DFT results

Task: estimate the PBEsol result for MoTaTi₆Ge₄ (C2/m).
Answer: lowest optical phonon at the zone centre (negative if imaginary) 99.60 cm⁻¹

Q: What does r2SCAN give for PdTa₃ (Cmmm)?
A: The density is 15.72 g/cm³, the mean distance to the nearest neighbour is 2.769 Å, the lattice constant a is 3.478 Å, the lattice constant b is 4.451 Å, the lattice constant c is 8.862 Å and the mean distance from the Pd site to its 14 nearest neighbours is 2.970 Å.